First-principles data

When La2NiIr (Amm2) is calculated with r2SCAN meta-GGA, the electric field gradient Vzz at Ir is 15.8 ×10²¹ V/m² and the EFG asymmetry (Ir) is 0.20.
We ran r²SCAN+rVV10 on Rb3AuCl6 (P21/c) and found that its electric field gradient Vzz at Au is -3.86 ×10²¹ V/m², its EFG asymmetry (Au) is 0.25, its magnitude of CQ(Au) is 51.1 MHz and its highest NQR transition frequency for Au is 25.8 MHz.
When NZP-type RbZr2(PO4)3 (absolute temperature 300 K) is calculated with r2SCAN meta-GGA, the cutoff frequency for 90% of the phonon heat transport is 287 cm⁻¹.
We ran r²SCAN+SOC on MnCuAs (Pnma) and found that its magnetocrystalline anisotropy constant is 0.074 MJ/m³ and its magnetic anisotropy energy (MAE) is 0.021 meV per magnetic atom.
When interstitial Nb in Nb2O2(SO4)3 (Pna21) (in the growth that favours it most) is calculated with r²SCAN with HSE06 band edges (remark: further charges may be stable), the E_f(q = +3, EF = E_VBM) is -5.46 eV, the E_f(q = +2, EF = E_VBM) is -2.66 eV, the E_f(q = +1, EF = E_VBM) is 1.50 eV and the E_f(q = 0, EF = E_VBM) is 5.22 eV.
When Ni9Zn2Sb (P4/mmm) is calculated with r²SCAN+SOC, the magnetocrystalline anisotropy constant is 0.085 MJ/m³ and the magnetic anisotropy energy (MAE) is 0.0092 meV per magnetic atom.
When Co4RhPt3 (C2/m) is calculated with r2SCAN meta-GGA, the electric field gradient Vzz at Rh is -1.43 ×10²¹ V/m².
When V5CrFe2 (I4/mmm) is calculated with r²SCAN+SOC, the orbital magnetic moment of chromium with spins along c is -0.006 Bohr magnetons, the orbital magnetic moment of iron with spins along c is 0.039 Bohr magnetons, the m_orb(Cr) for M ∥ a is -0.006 Bohr magnetons and the m_orb(Fe) for M ∥ a is 0.038 Bohr magnetons.